First-principles data

At the HSE06 level, SrLaZnRuO$_6$ [Pc] shows a calculated band gap of 2.76 eV.
According to r²SCANh, La$_7$YAg$_8$O$_{16}$ [P$\bar{1}$] has an atomic volume of 19.0 Å^3/atom.
According to HSE06, Hg$_8$Cd$_3$RhTe$_8$S$_4$ [Cm] has a calculated band gap of 0.55 eV.
According to r²SCAN+rVV10, a neutral Ga vacancy in Ba2Ga3Ge [Pmm2] has a change in total supercell magnetisation on introducing a vacancy of 0.00 μB.
According to RPBE, RuIr$_3$ (112) [I4/mmm] (remark: on (112), next to Ir and Ru) has a RPBE energy barrier for N$_2$ dissociation from the molecularly adsorbed state of 2.60 eV, a dissociative adsorption barrier of gas-phase N$_2$ (RPBE) of 2.30 eV, a RPBE dissociative adsorption energy of N$_2$ (adjacent fragments) of 0.38 eV and a transition-state energy E$_{TS}$ for dissociative adsorption of N$_2$ with the RPBE functional of 2.298 eV.
At the r²SCAN+U level, Gd$_2$TiO$_5$ [Pnma] shows an atomic volume of 13.9 Å^3/atom.
According to HSE06, Ag$_2$SeF$_6$ [P4$_2$/mnm] has a heat of formation of -1.40 eV/atom.
According to r²SCAN+rVV10, LaSeS$_5$ [P1] has a heat of formation of -0.72 eV/atom.
At the r²SCAN+rVV10 level, ordered AcTe$_{0.5}$Se$_{0.5}$ (10$\bar{1}$4) [R$\bar{3}$m] shows a surface energy per unit area of 0.64 J m⁻².
According to r2SCAN, a neutral Fe-site vacancy (VFe) in Fe$_2$IrGa [F$\bar{4}$3m] (μ_Fe at the Fe-rich limit) has a defect formation energy of 0.10 eV.
According to r2SCAN, Sr2Hf7O16 [R-3] has a magnetic moment per atom of 0.00 Bohr magnetons per atom.
According to HSE06, CsSnSbTe3 [P3m1] has a calculated direct band gap of 0.93 eV and a calculated E$_g$ (with SOC) of 0.53 eV.